Simulation summary

Formula, Space group, Case, Theory, Result
(001) orthorhombic InCl surface, Cmcm, 9.0 Å thin film, r²SCAN, γ_surf 0.13 J/m²
rock-salt SnP, Fm-3m, -, PBE+D3(BJ), DOS within ~0.4 eV of E_F 0.338 states/eV per atom; Hill shear modulus 44.52 GPa; VRH Young's modulus 112.6 GPa; elastic stiffness c11 179.6 GPa; elastic stiffness c12 29.69 GPa; elastic stiffness c44 30.96 GPa